Crystal & Space group & Functional & Rh 4d PDOS per atom integrated over occupied states & Band center ε_4d − E$_F$ of occupied Rh states [eV] & In 5s PDOS per atom integrated over occupied states & Band center ε_5s − E$_F$ of occupied In states [eV] & In 5p PDOS per atom integrated over occupied states & Band center ε_5p − E$_F$ of occupied In states [eV] \\
\hline
InLi$_4$Rh & P2$_1$/m & DFT (r2SCAN) & 8.8 & -1.62 & 1.4 & -5.66 & 2.8 & -1.85 \\